Computed values

According to DFT-PBEsol, the band of the Si-O stretch of O bonded to Al and Si (mixed with the Al-O stretch of O bonded to Al and Si; one mode per cell) at the reacting site after the step Al-O-H* + HfCl4 → Al-O-HfCl3* + HCl (earlier: AlMe3 monomer binds at O-H and loses Me as CH4, then H2O replaces the grafted group's Me with OH, releasing CH4 (twice)) on SiO2(101) (α-cristobalite, 4.9 single silanols/nm²) (in-plane cell area of 1.6 nm²) (remark: the product may have lower forms) has a mean internuclear distance r of the bonds taking part in the stretch of 1.595 Å.
At the r²SCAN+rVV10 level, the band of the antisymmetric Mo-C stretch of C bonded to Mo and O (the lower in wavenumber of 2 such; 2 modes per cell) at the reacting site after the step Mo(CO)6 → Mo(CO)5* + CO on hydroxylated m-HfO2(-111) (2.3 terminal OH and 2.3 μ-OH per nm²) (in-plane cell area of 1.3 nm²) (remark: the product may have lower forms) shows a mean internuclear distance r of the bonds taking part in the stretch of 2.073 Å, a longitudinal interatomic force constant (Cartesian IFC) of the bond of 2.4 eV/Å² and a portion of the band attributable to the stated motion of 64 %.
According to r²SCAN+rVV10, the band of the antisymmetric C-H stretch of CH3 bonded to Si (2 modes per cell) at the reacting site after the step Ga(CH3)3(g) → Ga(CH3)2* + CH3* (at two bonded surface atoms (bare Si and bare Si)) on otherwise hydrogen-terminated Si(110) surface (in-plane cell area of 1.3 nm²) (remark: the product may have lower forms) has a mean internuclear distance r of the bonds taking part in the stretch of 1.093 Å and a longitudinal interatomic force constant (Cartesian IFC) of the bond of 30.2 eV/Å².
At the r²SCAN+rVV10 level, the band of the symmetric Ti-O stretch of O bonded to three Ru and Ti (mixed with the Ru-O stretch of O bonded to three Ru and Ti; one mode per cell) at the reacting site after the step Ti(NMe2)4 → Ti(NMe2)3* + NMe2* on Ru(0001) covered by a quarter monolayer of hcp-hollow O in a (2×2) structure (in-plane cell area of 1.0 nm²) (remark: the product may have lower forms) shows a mean internuclear distance r of the bonds taking part in the stretch of 1.988 Å, a longitudinal interatomic force constant (Cartesian IFC) of the bond of 6.5 eV/Å² and a portion of the band attributable to the stated motion of 50 %.